Within r2SCAN+rVV10, a surface O atom (bonded to H and Si, and to Ga of the adsorbate; donating an H bond to O; 0.1 Å below the adsorbate-free surface's top heavy atom) beside the adsorbed product of the step O-H* + GaEt3 → O-GaEt2* + C2H6 on SiO₂(101) (α-cristobalite, single SiOH: 4.9 nm⁻²) (surface concentration Γ = 0.61 nm⁻²) (remark: the product may have lower forms) is found to have a d(O–H) of 0.97 Å, a d(O–Si) of 1.66 Å, a bond length between surface O and adsorbate Ga of 2.25 Å and a H···A contact length of the donated hydrogen bond (A = O) of 2.23 Å.